{"compound": "monoclinic LiBiSb7InTe14", "space_group": "Pm", "method": "PBE+D3(BJ)", "Bi–neighbour distance averaged over the 6 closest atoms [Å]": 3.134, "Sb–neighbour distance averaged over the 6 closest atoms [Å]": 3.083}
{"compound": "monoclinic Bi2SbAsSeTe5", "space_group": "Pm", "method": "PBE+D3(BJ)", "Bi–neighbour distance averaged over the 6 closest atoms [Å]": 3.092}
{"compound": "monoclinic InBiSc2Te6", "space_group": "Pm", "method": "PBE+D3(BJ)", "Bi–neighbour distance averaged over the 6 closest atoms [Å]": 3.125, "In–neighbour distance averaged over the 6 closest atoms [Å]": 3.053}
{"compound": "monoclinic Bi3AsSb4Se6Te6", "space_group": "Pm", "method": "PBE+D3(BJ)", "Bi–neighbour distance averaged over the 6 closest atoms [Å]": 3.015, "As–neighbour distance averaged over the 6 closest atoms [Å]": 2.804}
{"compound": "monoclinic BiAsSb2S2Te4", "space_group": "Cm", "method": "PBE+D3(BJ)", "Bi–neighbour distance averaged over the 6 closest atoms [Å]": 3.075, "As–neighbour distance averaged over the 6 closest atoms [Å]": 2.885}